Compound  Symmetry  System  Method  Remark  Result
CsAuTe  Cmcm, #63  -  PBEsol  -  directional harmonic mean hole mass ⟨1/m_h*⟩⁻¹ 0.602 m₀
Pb2Mg2Sn2Te3Se3  Pc  2 + 2 superlattice  rMS-RPBEl  -  directional harmonic mean hole mass ⟨1/m_h*⟩⁻¹ 0.202 m₀
ordered Mg0.75Zn0.25Se  P-43m, #215  -  r2SCAN  -  directional harmonic mean hole mass ⟨1/m_h*⟩⁻¹ 0.488 m₀; median of the energy distribution of optical transitions 6.516 eV
LiScS2  P3m1, #156  -  AM05  -  directional harmonic mean hole mass ⟨1/m_h*⟩⁻¹ 0.498 m₀
FrCsPtH2  P4/nmm, #129  4 + 4 superlattice  vdW-DF2  doubtful  directional harmonic mean hole mass ⟨1/m_h*⟩⁻¹ 3.060 m₀
InS  Pnnm, #58  -  r2SCAN  -  directional harmonic mean hole mass ⟨1/m_h*⟩⁻¹ 0.558 m₀; median of the energy distribution of optical transitions 4.628 eV
YBiIn2O6  P-3m1, #164  1 + 1 superlattice  PBEsol  -  directional harmonic mean hole mass ⟨1/m_h*⟩⁻¹ 1.691 m₀
ordered BaAl0.5Ga0.5SnH  P3m1, #156  2 + 2 superlattice  PBEsol  -  directional harmonic mean hole mass ⟨1/m_h*⟩⁻¹ 0.343 m₀
SrYO2Br  I4mm  -  vdW-DF2  -  directional harmonic mean hole mass ⟨1/m_h*⟩⁻¹ 2.475 m₀
ordered Zr0.5Ti0.5SeHBr  R3m, #160  1 + 1 superlattice  rev-vdW-DF2  -  directional harmonic mean hole mass ⟨1/m_h*⟩⁻¹ 0.965 m₀
CsSnClBr2  Amm2, #38  -  PBEsol  doubtful: the gap is so narrow that the bands may be inverted  directional harmonic mean hole mass ⟨1/m_h*⟩⁻¹ 0.028 m₀
ordered ReAl0.5Ga0.5Si  P2_1/m, #11  2 + 2 superlattice  r2SCAN  doubtful  directional harmonic mean hole mass ⟨1/m_h*⟩⁻¹ 0.250 m₀
LaYTa2O8  P2, #3  1 + 1 superlattice  PBEsol  -  directional harmonic mean hole mass ⟨1/m_h*⟩⁻¹ 2.056 m₀
CsRhS2  R-3m  -  SOGGA  -  directional harmonic mean hole mass ⟨1/m_h*⟩⁻¹ 0.999 m₀
PbTlSeBr  R3m, #160  -  MVS  -  directional harmonic mean hole mass ⟨1/m_h*⟩⁻¹ 0.317 m₀
Cd4MgHgSe4Te2  Pmn21  2 + 2 superlattice  HSE06  -  directional harmonic mean hole mass ⟨1/m_h*⟩⁻¹ 0.252 m₀
Li3AgH4Se2S2  P2, #3  2 + 2 superlattice  PBEsol  -  directional harmonic mean hole mass ⟨1/m_h*⟩⁻¹ 1.374 m₀
BaMgO4  C2  -  HSE06  -  directional harmonic mean hole mass ⟨1/m_h*⟩⁻¹ 2.332 m₀
Sr4SbBiO  I4mm, #107  -  r2SCAN  -  directional harmonic mean hole mass ⟨1/m_h*⟩⁻¹ 0.288 m₀
TiSnS4  I-4, #82  1 + 1 superlattice  PBEsol  -  directional harmonic mean hole mass ⟨1/m_h*⟩⁻¹ 0.775 m₀
Si4N4SO  Cm, #8  -  PBEsol  doubtful  directional harmonic mean hole mass ⟨1/m_h*⟩⁻¹ 2.296 m₀
Al2Si2SbP  Pm  1 + 1 superlattice  PBEsol  -  directional harmonic mean hole mass ⟨1/m_h*⟩⁻¹ 0.254 m₀
Fr2PtH2  I4/mmm, #139  -  r2SCAN  doubtful  directional harmonic mean hole mass ⟨1/m_h*⟩⁻¹ 2.771 m₀
TiPt2Se3S3  R-3, #148  2 + 2 superlattice  r2SCAN+D3(BJ)  -  directional harmonic mean hole mass ⟨1/m_h*⟩⁻¹ 1.324 m₀